Simulation summary

Task: estimate the r²SCAN result for orthorhombic ZnIr2Sc3 (space group Cmmm, #65).
Answer: nearest neighbours (Sc–Ir) 2.78 Å and nearest neighbours (Sc–Zn) 2.81 Å

Q: What does r²SCAN give for KLi2SiF8 (space group P-1)?
A: The electron mass (at 6° from b) is 4.5 m_e and the electron mass (at 5° from a) is 18 m_e.

Task: estimate the r²SCAN result for tetragonal RhAg2F6 (space group P42/mnm, #136).
Answer: electrons per atom (filled shells, Ag 4d) 9.8, band centre from the Fermi level (filled shells, Ag 4d) -1.43 eV, electrons per atom (filled shells, Rh 4d) 6.8, band centre from the Fermi level (filled shells, Rh 4d) -2.80 eV, electrons per atom (filled shells, F 2p) 5.6 and band centre from the Fermi level (filled shells, F 2p) -4.52 eV

Q: What does r²SCAN give for tetragonal Ga7AuLa2 (space group P-4m2, #115)?
A: The interband ε2 (3 eV) is 18 and the interband ε2 (5 eV) is 7.2.

Q: What does r²SCAN give for orthorhombic AuGeS (space group Pmn21, #31)?
A: The states at the Fermi level is 0.37 per eV per atom.

Q: What does r²SCAN give for tetragonal SnGaMg (space group I4mm, #107)?
A: The colour CIELAB (L*) is 95, the colour CIELAB (a*) is -1, the colour CIELAB (b*) is 0.00 and the colour CIELAB (C*) is 1.

Task: estimate the r²SCAN+U result for trigonal MnNiSbO6 (space group P-31c, #163).
Answer: quadrupole coupling size (Mn) 7.93 MHz, highest NQR line (Mn) 2.38 MHz, field gradient Vzz (Sb) 6.61 ×10²¹ V/m², field gradient's asymmetry (Sb) 0.00, quadrupole coupling size (Sb) 86.9 MHz and highest NQR line (Sb) 26.1 MHz

Task: estimate the r²SCAN result for monoclinic AgRhLa4 (space group C2/c, #15).
Answer: energy of formation -0.35 eV per atom

Task: estimate the r²SCAN result for monoclinic Sc6PS5 (space group C2/m, #12).
Answer: interband ε2 (0.5 eV) 99, interband ε2 (0.75 eV) 19, interband ε2 (1 eV) 7.0, interband ε2 (1.25 eV) 3.7, interband ε2 (1.5 eV) 2.6 and interband ε2 (2 eV) 2.1

Q: What does r²SCAN+rVV10 give for monoclinic PaDySe4 (space group C2/m, #12)?
A: The nearest neighbours (Pa–Se) is 2.73 Å and the nearest neighbours (Dy–Se) is 2.85 Å.

Q: What does r²SCAN give for Ni6ZnP3 (space group Cmc21)?
A: The states at the Fermi level per eV per atom of its element (Ni 3d) is 0.38, the states at the Fermi level per eV per atom of its element (Zn 3d) is 0.006 and the states at the Fermi level per eV per atom of its element (P 3p) is 0.27.

Q: What does r²SCAN+rVV10 give for orthorhombic NbIBrCl2 (space group Immm, #71)?
A: The volume is 28.6 Å³ per atom.

Q: What does r²SCAN give for tetragonal Pd5Ba2P (space group I4mm, #107)?
A: The plasma frequency is 2.93 eV, the rms Fermi velocity is 5.68 ×10⁵ m/s, the resistivity times mean free path is 33.9 ×10⁻¹⁶ Ω m², the lowest plasma frequency is 1.01 eV, the highest plasma frequency is 3.51 eV and the resistivity times mean free path along best axis is 23.9 ×10⁻¹⁶ Ω m².

Task: estimate the r²SCAN result for tetragonal GaCuTi6 (space group P4/mmm, #123).
Answer: bulk modulus 115 GPa

Task: estimate the r²SCAN result for monoclinic SnAg2F7 (space group C2/c, #15).
Answer: energy of formation -1.97 eV per atom

Q: What does r²SCAN give for hexagonal Zn6Ba2Si3 (space group P-62m, #189)?
A: The plasma frequency is 2.74 eV, the rms Fermi velocity is 5.05 ×10⁵ m/s, the resistivity times mean free path is 34.0 ×10⁻¹⁶ Ω m², the lowest plasma frequency is 1.98 eV, the highest plasma frequency is 3.84 eV and the resistivity times mean free path along best axis is 16.9 ×10⁻¹⁶ Ω m².

Task: estimate the r²SCAN result for NdZnIn (space group P63/mmc).
Answer: interband ε2 (3 eV) 14 and interband ε2 (5 eV) 7.7

Q: What does r²SCAN+rVV10 give for RbLiPbCl4 (space group P21/m)?
A: The nearest neighbours (Li–Cl) is 2.28 Å, the nearest neighbours (Pb–Cl) is 2.89 Å and the nearest neighbours (Rb–Cl) is 3.17 Å.

Task: estimate the r²SCAN+U result for rhombohedral VBe2RbF8 (space group R-3, #148).
Answer: effective density of valence states at 300 K 2.5e+21 per cm³, distance to the next valence band of its spin 0.00 eV and distance to the valence top of the other spin 2.34 eV

Q: What does r²SCAN+rVV10 give for In5SnBi2 (space group Pbam)?
A: The volume is 27.7 Å³ per atom.

Q: What does r²SCAN give for monoclinic W2Ti4Si3C3 (space group C2/c, #15)?
A: The energy of formation is -0.63 eV per atom.

Q: What does r²SCAN give for MgZnGa4 (space group Pmmm)?
A: The width of hyperbolic range is 0.00 eV and the mean interband ε2 from 800 to 2500 nm is 68.

Q: What does r²SCAN give for triclinic Ru7Mg2O18 (space group P-1, #2)?
A: The elastic constant (C44) is 94.9 GPa, the elastic constant (C55) is 65.2 GPa, the elastic constant (C66) is 52.8 GPa, the elastic constant (C14) is 14.9 GPa, the elastic constant (C15) is -4.6 GPa and the elastic constant (C16) is -16.0 GPa.

Q: What does r²SCAN give for cubic InCuPtY (space group F-43m, #216)?
A: The mean Bader charge (Y) is 1.70 e, the mean Bader charge (Pt) is -1.57 e, the mean Bader charge (Cu) is -0.41 e and the mean Bader charge (In) is 0.27 e.